Task: estimate the DFT (r2SCAN) result for a Zn atom (bonded to 3 O; 3.45 Å from the defect) at an O vacancy (charge +2; the missing O was bonded to 4 Zn; nearest metals Zn at 1.9 Å, Zn at 2.2 Å, Zn at 2.5 Å, Zn at 2.5 Å and Zn at 3.3 Å) in amorphous indium-zinc oxide (1:5 In:Zn) (remark: not checked against measurements; a learned potential made the glass; without the cell's charged background, about 0.2 eV higher per unit of positive charge; with the core hole its sign may differ).
Answer: initial-state contribution to the Zn 1s binding energy shift from the average over Zn atoms in the defect-free film 1.18 eV and initial-state contribution to the Zn 1s binding energy shift, referenced to the same atom with no defect present 0.11 eV